r²SCAN gives YCoSi2 (space group Cmcm) a magnetic moment per atom of 0.00 μB per atom.

HSE06+D3 gives Ba2AsF (space group Pnma) a magnetic moment per atom of 0.00 μB per atom.